Computed values

[r²SCAN] Si₂TaTiY₂ (P4̄m2): unscreened plasma frequency = 2.62 eV, rms band velocity at the Fermi level = 3.20 ×10⁵ m/s, product of electrical resistivity ρ and carrier mean free path λ = 23.7 ×10⁻¹⁶ Ω m², smallest principal plasma frequency = 0.44 eV, Drude plasma energy (maximum over directions) = 3.20 eV, resistivity × MFP along the best axis = 16.0 ×10⁻¹⁶ Ω m²
[r2SCAN+rVV10] Ag₃AuBa₈ (R3̄m): shear modulus G = 5.6 GPa, Young's modulus of elasticity = 14.6 GPa, ν = 0.30, D_calc = 4.53 g cm⁻³, B = 11.9 GPa, elastic anisotropy index Aᵁ = 0.23